Compound	Space group	System	Theory	Net magnetic moment [μB per atom]
B8FeMn	P2/m, No. 10	sheared by +2.25% between the [100] and [010] axes	DFT (PBE)	0.05
CoFePt2	Pmmm, No. 47	-	WC	0.53
AgFe3Mn4O12	Im-3, No. 204	-	DFT (r2SCAN)	0.05
G-phase Al16Co7Zr6	-	-	DFT (PBE)	0.07